DFT results

r2SCAN on HSE06 geometries run on diamond cubic Si, complex of a Ge substitutional and a S substitutional, charge +1, spin 1/2, about C3v symmetry, nucleus: Si with 1 S at 2.34 Å and 3 Si at 2.34 to 2.37 Å, 4.19 Å from the atom with the most spin, mean of 3 alike (remark: the isotropic part lacks core polarization) finished: isotropic ²⁹Si hyperfine coupling a = -6.73 MHz, axial ²⁹Si hyperfine coupling b (A∥ = a + 2b) = -4.39 MHz
r2SCAN on HSE06 geometries run on 4H-SiC (No. 186), Au incorporated on the Si sublattice, 4H polytype, charge -1, spin 1, on the hexagonal site of Si, about Cs symmetry, nucleus: Si with 4 C at 1.81 to 1.90 Å, 3.06 Å from the atom with the most spin, mean of 3 alike (remark: the ground state is unsure; the isotropic part lacks core polarization) finished: isotropic ²⁹Si hyperfine coupling a = -7.93 MHz, axial ²⁹Si hyperfine coupling b (A∥ = a + 2b) = -0.68 MHz